Compound; Symmetry; System; Method; Mean outward displacement of first-shell atoms from the defect site [angstrom]; Maximum host-atom displacement [angstrom]
Sn2GeSi; No. 115; V_Si^0 center, supercell of 32 atoms; r2SCAN meta-GGA; -0.463; 0.473